1. O4Pb3Sn in Pm, nanosheet, 2-layer stack: vdW-DF-C09 (remark: doubtful) electron affinity 3.25 eV
2. pyrite-type zinc disulfide, (001) surface, 6.0-Å-thick slab: PBE electron affinity 3.74 eV
3. magnesium monoxide (MgO), (110)-oriented film, thickness ≈ 8 Å: r²SCAN electron affinity 2.16 eV
4. wurtzite boron monophosphide in P63mc, (10-10) surface, 13.8-Å-thick slab: rSCAN electron affinity 4.51 eV
5. MoS6W2, S_{Mo}× defect in a sheet, calculated in a cell of 36 atoms: rSCAN electron affinity 4.95 eV
6. PS3Zn in C2/m, nanosheet, 1-layer-thick film: r2SCAN+D3(BJ) electron affinity 3.52 eV
7. Ge3H, nanosheet, Cl substitution at the outermost H sites: HSE06 electron affinity 5.32 eV
8. 3R-tungsten(IV) sulfide, nanosheet, 4-layer stack: PBE+D3(BJ) (remark: doubtful) electron affinity 3.87 eV
9. rutile-type zirconium(IV) oxide in P42/mnm, (100) surface, 9.8-Å-thick slab: PBE electron affinity 3.63 eV [lab value: ZrO2 (phase not stated): electron affinity = 2.07 eV]
10. ordered Ge0.5Si0.5O2 in C2221, (110) surface, 14.9-Å-thick slab: PBE+D3 electron affinity 3.87 eV
11. S4SnZr in C2/m, nanosheet, 2-layer stack: HSEsol electron affinity 6.22 eV
12. Ge2O6Ti in C2, (001) surface, 5.9-Å-thick slab: PBE electron affinity 5.00 eV
13. GaSb3Se4Te2, nanosheet: HSE06 (remark: doubtful: this k-mesh is coarse for a metal) electron affinity 4.50 eV
14. antifluorite Li2Se in Fm-3m, (111) surface, 10.3 Å film: PBE0@PBE electron affinity 0.86 eV
15. ordered Sn0.5Ge0.5O2 in I41md, (110) surface, 4.7-Å-thick slab: PBE+D3 electron affinity 6.38 eV
16. AsCdCs4P in R3m, (11-20) surface, 12.4-Å-thick slab: HSE06@PBE electron affinity 1.64 eV